Crystal, Space group, System, Functional, Remark, Result
BaMg6Zn4, P-6m2, -, r2SCAN meta-GGA, doubtful, density of states N(E) averaged over approximately EF ± 0.4 eV 0.369 states/eV per atom
HfNi4Al3, R-3m, "neutral Ni-on-Hf antisite, 32-atom cell", optB88-vdW, -, density of states N(E) averaged over approximately EF ± 0.4 eV 0.529 states/eV per atom
Zr2CuGe4, Cmcm, "Si dopant on a Ge site (site 3 of 4), 6.25% Si", DFT (PBEsol), -, density of states N(E) averaged over approximately EF ± 0.4 eV 0.313 states/eV per atom
Zr2Sn, I4/mcm, -, HSE06 hybrid DFT, -, density of states N(E) averaged over approximately EF ± 0.4 eV 0.372 states/eV per atom
Mg2In5Bi, Pbam, "neutral vacancy on the In sublattice (site 1 of 3), 32-atom cell", SG4, -, density of states N(E) averaged over approximately EF ± 0.4 eV 0.459 states/eV per atom
Ti5O9, P-1, "As dopant on an O site (site 8 of 9), 1 in 18", DFT (PBEsol), -, density of states N(E) averaged over approximately EF ± 0.4 eV 0.488 states/eV per atom; M_tot per cell 0.000 μ_B; largest on-site spin moment 0.000 μ_B
D022 niobium trialuminide, -, "Zr dopant on an Al site (site 1 of 2), 1 in 27", r2SCAN+D3(BJ)-ATM+SOC, -, density of states N(E) averaged over approximately EF ± 0.4 eV 0.181 states/eV per atom
TaNbRu4Co2, P4/mmm, "neutral Nb-on-Ta antisite, 32-atom cell", r2SCAN meta-GGA, -, density of states N(E) averaged over approximately EF ± 0.4 eV 1.005 states/eV per atom